SnBiAs3S7 in Cm
functional: PBEsol
calculated band gap: 0.56 eV

MgZr2In in I4/mmm, no. 139, (100)-oriented surface, t_film = 8.7 Å
functional: HSE06
calculated band gap: 0.00 eV